{"formula": "Cu2CrTe3", "sg": "C2/m", "xc": "r²SCAN", "theoretical band gap [eV]": 0.00}